DFT results

| Crystal | Symmetry | Case | Method | Remark | Result |
|---|---|---|---|---|---|
| BeLiN | P2_1/c | (001) facet, 9.4-Å-thick slab | N12 | - | surface energy 2.53 J/m² |
| Ga2AlN2P | P63mc | Si substituting for P, 1 in 6 | HISS | - | density of states within about 0.4 eV of the Fermi level 0.043 states/eV per atom |
| D03 GaFe3 | Fm-3m | - | HISS | doubtful: the average over energy may be far from the value at the Fermi level itself, and can even change the other way | density of states within about 0.4 eV of the Fermi level 0.351 states/eV per atom; spin polarisation near the Fermi level -42.39 % |
| Ti2NbSr3O9 | P-3m1 | Ti_Sr[0] defect (site 2 of 2), 30-atom simulation cell | r²SCAN | - | density of states within about 0.4 eV of the Fermi level 0.239 states/eV per atom |
| In2AlGa2As4Bi | C222_1 | - | PBEsol | - | energy of mixing from In2Al3As4Bi and In2Ga3As4Bi in the I-4m2 structure 7.621 meV/atom |
| Ta2CN | P3m1 | (11-20) facet, 4.8-Å-thick slab | PET-MAD-S 1.6 (machine-learned potential) | - | surface energy 1.82 J/m² |
| Zn3AuMg2 | Fmmm | V_Mg[0] defect (next to 4 Au, 2 Mg and 8 Zn), 36-atom simulation cell | r²SCAN | - | mean outward shift of the defect site's first shell of neighbours -0.074 Å; largest shift of a host atom 0.281 Å |
| In3PAsSb | Pmm2 | As_P[0] defect (site 2 of 2), 24-atom host supercell, chemical potentials taken from the elemental phases | r²SCAN | - | defect formation energy -0.10 eV |
| CsBr3 | R-3m | (11-20) facet, 16.0-Å-thick slab | PBEsol | - | calculated smallest direct gap 1.986 eV |
| Ir5Y2P2 | P4/mmm | P_i[0] defect, 36-atom host supercell, chemical potentials taken from the elemental phases | HSE06 | doubtful: it includes the strain energy of another functional's geometry | defect formation energy 3.23 eV |
| Ag3AsS4 | I-42m | - | HSE06 | - | calculated smallest direct gap 1.630 eV |
| VZrTe4 | P2/m | - | r²SCAN+D3(BJ) | - | mean spacing of the layers 6.597 Å |
| Ir7Nb5 | Pmm2 | Fe_Ir defect (site 5 of 5), 1 of 14 replaced | PBEsol | - | density of states within about 0.4 eV of the Fermi level 0.847 states/eV per atom; spin polarisation near the Fermi level -3.44 %; net spin moment of the cell 1.515 μB; largest spin moment on one atom 1.750 μB |
| B2 AlCo | Pm-3m | Zn_Al defect, 1 of 16 replaced | PBEsol | - | density of states within about 0.4 eV of the Fermi level 0.445 states/eV per atom |
| AlGa7Te3Se5 | P3m1 | Cl_Se defect (site 2 of 5), 1 of 15 replaced | MACE-MPA-0+D3(BJ) (machine-learned potential) | - | substitution energy 0.08 eV |
| Mo14WNb | P4/mmm | - | r²SCAN | - | lattice constant a 6.318 Å; lattice constant c 6.319 Å |